- tetragonal Ge5Si in I-4m2, no. 119, biaxial ε_∥ = -0.8%, (001) plane: GFN1-xTB (tight binding) energy relative to the unstrained cell 1.071 meV/atom, mean in-plane stress, positive in tension -0.911 GPa